Simulation summary

Q: What does r2SCAN give for manganese aluminum boride MAB phase (non-spin-polarized)?
A: The calculated density is 5.96 g/cm^3, the atomisation energy per atom is 4.83 eV/atom and the total DOS at the Fermi energy is 0.52 per eV per atom.

Q: What does r²SCAN+DMFT at 600 K with J = 0.45 eV and a fixed double counting give for Cr3GeC in Cmcm, orthorhombic (j: 0.45, double counting: fixed, bands: r2scan, kelvin: 600)?
A: The smaller of the magnetic-ion shares of the valence and conduction band edge states in DMFT, taken as 0 when no gap exists or a wide band sets it is 0.00 %.

Q: What does HSE06 give for potassium arsenite (KAsO2) in Cc, monoclinic?
A: The theoretical band gap is 4.41 eV.

Q: What does r2SCAN give for Mg4Pt2Ag in R-3m, rhombohedral?
A: The V/N is 18.0 A^3/atom.

Q: What does r²SCAN+rVV10 give for a (120)-oriented surface of phosphorus oxybromide (POBr3) in Pnma, orthorhombic?
A: The surface energy per unit area is 0.15 J/m2.

Task: estimate the r2SCAN result for FeSi-type ruthenium monosilicide in P2_13, cubic.
Answer: magnetic moment per atom 0.00 μB/atom

Q: What does r2SCAN give for ZnMnSe2 in R3m, rhombohedral?
A: The magnetic moment per atom is 0.00 μB/atom.

Q: What does HSE06 give for KCaP in P4/nmm?
A: The theoretical band gap is 2.41 eV.